Computed values

At the ωB97M-V//ωB97X-D3(BJ) level, the gas-phase protolysis TiCp(OH)2Cl + H2O → TiCp(OH)3 + HCl (remark: this method missed its lab check on transition metals' reaction enthalpies) shows an enthalpy change of the reaction at 298 K of 40.3 kJ mol⁻¹, a Gibbs free energy change for the reaction at 100 °C and 1 bar of 41.8 kJ mol⁻¹, a Gibbs free energy change for the reaction at 200 °C and 1 bar of 42.0 kJ mol⁻¹, a Gibbs free energy change for the reaction at 300 °C and 1 bar of 42.0 kJ mol⁻¹ and a Gibbs free energy change for the reaction at 400 °C and 1 bar of 41.9 kJ mol⁻¹.

According to PBE0-D3(BJ)//ωB97X-D3(BJ), the gas-phase ligand exchange Al(CH3)2Cl + Si(CH3)3(N(CH3)2) → Al(N(CH3)2)(CH3)Cl + Si(CH3)4 (remark: not checked against measurements) has an enthalpy change of the reaction at 298 K of -36.9 kJ mol⁻¹.

At the ωB97M-V//ωB97X-D3(BJ) level, the vapor-phase conversion of WH₂F₄ and BH₃ into WH₃F₃ and BH₂F by exchange of ligands (remark: not checked against measurements) shows an enthalpy change of the reaction at 298 K of -68.3 kJ mol⁻¹, a Gibbs free energy change for the reaction at 100 °C and 1 bar of -78.9 kJ mol⁻¹, a Gibbs free energy change for the reaction at 200 °C and 1 bar of -81.6 kJ mol⁻¹, a Gibbs free energy change for the reaction at 300 °C and 1 bar of -84.3 kJ mol⁻¹ and a Gibbs free energy change for the reaction at 400 °C and 1 bar of -86.9 kJ mol⁻¹.

At the ωB97M-V//ωB97X-D3(BJ) level, the gas-phase reaction Al(CH3CH(CH3)O)(CH3)2 + Si(OH)3(Si(OH)3) → Al(CH3CH(CH3)O)(Si(OH)3)(CH3) + Si(OH)3(CH3) (second reactant: a molecular model of an oxygen vacancy, which is an Si-Si bond; surface modeled: silica) (remark: not checked against measurements; the pair has a much lower bound form, so the molecule may stay on the site instead) shows an enthalpy change of the reaction at 298 K of -9.6 kJ mol⁻¹, a Gibbs free energy change for the reaction at 100 °C and 1 bar of -12.0 kJ mol⁻¹, a Gibbs free energy change for the reaction at 200 °C and 1 bar of -12.6 kJ mol⁻¹, a Gibbs free energy change for the reaction at 300 °C and 1 bar of -13.2 kJ mol⁻¹ and a Gibbs free energy change for the reaction at 400 °C and 1 bar of -13.8 kJ mol⁻¹.

According to r2SCAN-D4//ωB97X-D3(BJ), the gas-phase reaction SiH₂ClCH₃ + H₂ → SiH₃Cl + CH₄ has an enthalpy change of the reaction at 298 K of -2.9 kJ mol⁻¹.

According to PBE0-D3(BJ)//ωB97X-D3(BJ) (ωB97X-V for some structures), the gas-phase protolysis Ru(Me-amd)2(CO)2 + (CH3)3CNH2 → Ru((CH3)3CNH)(Me-amd)(CO)2 + HMe-amd (HMe-amd: N,N'-dimethylacetamidine, Me-amd: N,N'-dimethylacetamidinate) (remark: the same calculation in ωB97M-V missed its lab check on transition metals' reaction enthalpies) has an enthalpy change of the reaction at 298 K of 104.5 kJ mol⁻¹.

At the PBE0-D3(BJ)//ωB97X-D3(BJ) level, the gas-phase ligand exchange SiHCl(CH3)2 + Al(CH3)3 → SiH(CH3)3 + Al(CH3)2Cl (remark: not checked against measurements) shows an enthalpy change of the reaction at 298 K of -66.3 kJ mol⁻¹.

According to rev-vdW-DF2//PBE0-D3(BJ), the gas-phase reaction CH2CCHCHCHCCH → CH2CCCHCHCCH + H (remark: not checked against measurements) has a reaction enthalpy ΔrH at T = 298 K of 341.9 kJ mol⁻¹.

At the CCSD(T)//PBE0-D3(BJ) level, the gas-phase reaction RhF3 → RhF2 + F (remark: not checked against measurements; the program warned about an electronic state) shows a reaction enthalpy ΔrH at T = 298 K of 238.8 kJ mol⁻¹.

According to PW6B95-D3(BJ)//ωB97X-D3(BJ), the gas-phase reaction Hf(MeCp)2(CH3)2 + SiF(OH)(OSiH3)2 → Hf(OSiF(OSiH3)2)(MeCp)2(CH3) + CH4 (second reactant: a molecular model of a silanol beside a fluoride; surface modeled: silica) (remark: not checked against measurements) has an enthalpy change of the reaction at 298 K of -224.6 kJ mol⁻¹.

According to r2SCAN-D4//ωB97X-D3(BJ), the abstraction Ru(CH2CHCHCH2)(PhEt)(g) + Br(g) → Ru(cyclo[C(CH₂CH₂)CHCHCHCHCH])(CH₂CHCHCH₂)(g) + HBr(g) (PhEt: ethylbenzene) (remark: the same calculation in ωB97M-V missed its lab check on transition metals' reaction enthalpies) has an enthalpy change of the reaction at 298 K of 37.0 kJ mol⁻¹.

According to PW6B95-D3(BJ)//ωB97X-D3(BJ), the gas-phase ligand exchange Pt(CH3)3Cp + Zn(C2H5)2 → Pt(C2H5)(CH3)2Cp + Zn(C2H5)(CH3) (remark: not checked against measurements) has an enthalpy change of the reaction at 298 K of -21.7 kJ mol⁻¹.